We ran PET-OMat-S (machine-learned potential) on barium hexaboride [Pm-3m] (biaxially strained by +3% in the (111) plane) (remark: without LO-TO splitting) and found that its highest optical phonon frequency at Γ is 1015 1/cm.
We ran GGA-PBE on chalcopyrite silver aluminum diselenide [I-42d] (under 1.5 GPa pressure) (remark: without LO-TO splitting) and found that its highest optical phonon frequency at Γ is 353 1/cm.
When ordered GaTe0.25Se0.75 [P3m1] (-3% biaxial strain in (0001), no Poisson relaxation) is calculated with PET-MAD-S 1.6+D3(BJ) (machine-learned potential) (remark: without LO-TO splitting), the highest optical phonon frequency at Γ is 317 1/cm.
We ran PET-OMat-S (machine-learned potential) on TiAlN2 [P4/mmm] (remark: without LO-TO splitting) and found that its highest optical phonon frequency at Γ is 583 1/cm.
When TiSnSi2O8 [Pm] is calculated with MACE-MPA-0 (machine-learned potential) (remark: without LO-TO splitting), the highest optical phonon frequency at Γ is 863 1/cm.
When GeSi3C6 [Cm] is calculated with GFN1-xTB (tight binding) (remark: doubtful: it relaxed to a cell whose proportions differ from the given one's by over 8%; without LO-TO splitting), the highest optical phonon frequency at Γ is 1111 1/cm.
We ran PET-MAD-S 1.6 (machine-learned potential) on W2MoN3 [P-6m2] (biaxially strained by -1% in the (0001) plane) (remark: without LO-TO splitting) and found that its highest optical phonon frequency at Γ is 482 1/cm.
We ran GGA-PBE on AlB2-type hafnium diboride (remark: without LO-TO splitting) and found that its highest optical phonon frequency at Γ is 800 1/cm.
When rock-salt tin antimonide [Fm-3m] is calculated with PBE+D3(BJ) (remark: without LO-TO splitting), the highest optical phonon frequency at Γ is 89 1/cm.
We ran WC on γ-titanium aluminide [P4/mmm] (remark: without LO-TO splitting) and found that its highest optical phonon frequency at Γ is 313 1/cm.
When ordered Sn0.3Si0.2Ge0.5 [R3m] is calculated with MACE-MPA-0 (machine-learned potential) (remark: without LO-TO splitting), the highest optical phonon frequency at Γ is 377 1/cm.
We ran Stillinger-Weber (force field) on ordered Hg0.5Zn0.5Te [R3m] (remark: without LO-TO splitting) and found that its highest optical phonon frequency at Γ is 266 1/cm.
When K2CuAs [Cmcm] (-2.25% biaxial strain in (001), no Poisson relaxation) is calculated with PET-OMAD-S (machine-learned potential) (remark: without LO-TO splitting), the highest optical phonon frequency at Γ is 286 1/cm.
We ran PET-OMat-S (machine-learned potential) on FePtPdNi [P2/m] (remark: without LO-TO splitting) and found that its highest optical phonon frequency at Γ is 261 1/cm.
We ran GGA-PBEsol on Al3GaAs4 [P-43m] (remark: without LO-TO splitting) and found that its highest optical phonon frequency at Γ is 372 1/cm.
We ran GGA-PBE on hcp Ag [P63/mmc] (-3.6% biaxial strain in the (0001) plane) (remark: without LO-TO splitting) and found that its highest optical phonon frequency at Γ is 154 1/cm.